Calculated properties

(101) Sr16ScRh7Ta8O48 surface (space group No. 87) by r²SCAN (remark: may be polar) → surface energy 1.75 J/m2
(001) Mg5Ag3 surface (space group No. 140) by r²SCAN → surface energy 0.92 J/m2